First-principles data

## AgAlSiTe4 (I-4)
an optimally tuned hybrid (PBE-based) results
tuned amount of Fock exchange in the short range: 32.4 %
spread of the Wannier function used for tuning: 3.22 Å²

## orthorhombic lanthanum disulfide
an optimally tuned hybrid (PBE-based) results
tuned amount of Fock exchange in the short range: 29.7 %
spread of the Wannier function used for tuning: 2.58 Å²